Mg2ZnBN3 in P63/mmc by r2SCAN meta-GGA → volume 12.1 Å³/atom
Nb5Ge3 in I4/mcm, at 5 GPa by r2SCAN meta-GGA → volume 16.4 Å³/atom
Ag₂BaGeS₃Se in P2₁, #4, under biaxial strain of -1% in the (100) plane by r2SCAN meta-GGA → volume 24.6 Å³/atom
CaAgBi intermetallic in P6₃mc, #186, at a pressure of 4 GPa by r²SCANh → volume 24.7 Å³/atom
ordered Al₁.₅Ga₀.₅Se₃ in Cm, #8, under biaxial strain of +3% in the (001) plane by r2SCAN meta-GGA → volume 29.2 Å³/atom
calcium gold copper arsenide Ca₂AuCu₄As₃ in P4̄m2, #115 by PET-OMAD-S (machine-learned potential) → volume 17.2 Å³/atom
CsKMgPb in Ama2 by r²SCAN-L → volume 44.4 Å³/atom
C₄Br₂F₆Te in C2/c, #15, at a pressure of 1.5 GPa by HSE06+D3 → volume 16.8 Å³/atom
ordered Sn₀.₄Ge₀.₆Se₀.₆Te₀.₄ in R3̄m, #166 by r2SCAN meta-GGA → volume 25.9 Å³/atom
BaSiO₃ in P2₁2₁2₁, #19 by PET-OMAD-S (machine-learned potential) → volume 15.9 Å³/atom
WMo2TiSe8 in P3m1, +1.2% uniaxial strain along [11-20] by rVV10 → volume 21.8 Å³/atom
yttrium aluminum sulfide Y₄AlS₃ in I4/mmm, #139 by vdW-DF3-opt1 → volume 22.0 Å³/atom
vanadium tin oxide V₂SnO₆ in P3̄1m, #162, opposite spins on successive (112̄0) layers by r2SCAN meta-GGA → volume 10.4 Å³/atom
Pb₄O₂TeSe in Amm2, #38 by MACE-MPA-0 (machine-learned potential) → volume 26.9 Å³/atom
CaCoSb2 in P4/nmm by DFT-LDA → volume 21.5 Å³/atom
ZrMnZn3Hg in R3m, +1.6% uniaxial strain along [0001] by r2SCAN meta-GGA (remark: doubtful) → volume 16.9 Å³/atom